DFT results

DFT-r2SCAN gives VCrC2 (R-3m) a formation energy of -0.21 eV per atom.

DFT-r2SCAN predicts that TaRh6Be5 (Immm) has a mean Bader basin volume (Ta) of 11.3 Å³, a mean Bader basin volume (Rh) of 19.4 Å³ and a mean Bader basin volume (Be) of 2.3 Å³.

DFT-r2SCAN predicts that ScMn2B2 (I4/mmm) has a formation energy of -0.49 eV per atom.

DFT-r2SCAN gives Cr3Ni12Cu (P4/mmm) a states at the Fermi level per eV per atom of its element (Cr 3d) of 1.10, a states at the Fermi level per eV per atom of its element (Ni 3d) of 0.97 and a states at the Fermi level per eV per atom of its element (Cu 3d) of 0.35.

DFT-r2SCAN predicts that recoil-free γ-ray resonance absorption by antimony-121 in LiMo2SbO8 (C2/c) has an isomer shift against InSb (Sb) of -5.13 mm/s, a quadrupole coupling (Sb) of 15.43 mm/s, a field gradient Vzz (Sb) of -35.2 ×10²¹ V/m² and a field gradient's asymmetry (Sb) of 0.33.

DFT-r2SCAN predicts that K2Mg2TeO6 (C2/m) has an elastic constant (C44) of 30.9 GPa, an elastic constant (C55) of 23.8 GPa, an elastic constant (C66) of 67.4 GPa, an elastic constant (C15) of -5.3 GPa, an elastic constant (C25) of 4.9 GPa and an elastic constant (C35) of -2.1 GPa.

DFT-r2SCAN predicts that Sc5Mg4Co2 (Pbam) has a mean Bader charge (Sc) of 1.09 e, a mean Bader charge (Mg) of 0.10 e and a mean Bader charge (Co) of -2.94 e.

DFT-r2SCAN gives ScMgZr2N (P4/mmm) a colour CIELAB (L*) of 75, a colour CIELAB (a*) of -3, a colour CIELAB (b*) of -1 and a colour CIELAB (C*) of 3.